Computed values

compound & system & functional & remark & core-level O 1s binding-energy shift (relative to its element's mean in the defect-free film) [eV] \\
\hline
low-density amorphous InGaZnO4 (4.75 g/cm³) & O atom (neighbours Ga at 1.77 Å (which has 4 O), Zn at 2.03 Å (4 O), In at 2.14 Å (5 O)), quenched sample no. 3, free of defects & LAK ΔSCF on r2SCAN geometries & not checked against measurements; a learned potential made the glass & -0.06 \\